[HSE06 with independent particles, at 589 nm] CsBPO4F (space group #198), wavelength: 589: n at 589 nm (HSE06, for ħω < direct Eg) = 1.56, refractive-index anisotropy Δn at 589 nm from the HSE06 electronic structure (when below the direct energy gap) = 0.000